Q: What does r²SCAN+U give for monoclinic NaVH3BP2O10 (C2/c)?
A: The P-site V_zz is 2.90 ×10²¹ V/m² and the P quadrupolar asymmetry parameter η_Q is 0.31.